Computed values

We ran r2SCAN+rVV10 on GeHf2Ir2Se (P-4m2, tetragonal) and found that its crystal density is 13.04 g/cm^3, its E_hull (compound itself excluded from the hull) is 217 meV atom⁻¹, its crystal binding energy relative to isolated atoms is 6.74 eV per atom and its total DOS at the Fermi energy is 0.05 per eV per atom.
When cubic N3TaTh is calculated with r2SCAN meta-GGA, the crystal density is 11.42 g/cm^3, the E_hull (compound itself excluded from the hull) is 227 meV atom⁻¹ and the crystal binding energy relative to isolated atoms is 7.14 eV per atom.
When AsCu2GeSr (I4mm, tetragonal) is calculated with r2SCAN meta-GGA, the crystal density is 6.50 g/cm^3, the E_hull (compound itself excluded from the hull) is 43 meV atom⁻¹, the crystal binding energy relative to isolated atoms is 3.79 eV per atom and the total DOS at the Fermi energy is 0.24 per eV per atom.
When BaCO3 (R3m, rhombohedral) is calculated with optB86b-vdW, the crystal density is 4.50 g/cm^3 and the E_hull (compound itself excluded from the hull) is 19 meV atom⁻¹. In the lab, BaCO3 (Pnma) shows a density of 4.3 g/cm³ (synthetic).
We ran r2SCAN meta-GGA on A-type O3Y2 and found that its crystal density is 5.54 g/cm^3, its E_hull (compound itself excluded from the hull) is 55 meV atom⁻¹ and its crystal binding energy relative to isolated atoms is 7.17 eV per atom. When O3Y2 (Ia-3) is measured, the density is 5.01 g/cm³ (theoretical density) and the cohesive energy is 6.92 eV per atom.
When GaTcZr (Imma, orthorhombic) is calculated with r2SCAN meta-GGA, the crystal density is 8.53 g/cm^3, the E_hull (compound itself excluded from the hull) is -4 meV atom⁻¹ and the total DOS at the Fermi energy is 0.60 per eV per atom.
When SrPb2Cl6 (P31m) is calculated with r2SCAN+rVV10, the crystal density is 5.20 g/cm^3, the E_hull (compound itself excluded from the hull) is 9 meV atom⁻¹ and the crystal binding energy relative to isolated atoms is 3.72 eV per atom.
We ran r2SCAN+rVV10 on Na2AuBi (Cmcm) and found that its crystal density is 7.19 g/cm^3, its E_hull (compound itself excluded from the hull) is -20 meV atom⁻¹ and its crystal binding energy relative to isolated atoms is 2.57 eV per atom.